Calculated properties

DFT (PBEsol) run on As substituting for Si at the Σ3 (111)[1-10] symmetric tilt grain boundary in diamond-cubic Si, q = 0, boundary area per solute 1.16 nm² (remark: not checked against measurements; a carrier is delocalized, so it depends on the cell's size) finished: segregation energy from a substitutional site in bulk Si (negative if bound) (most stable site) = -0.03 eV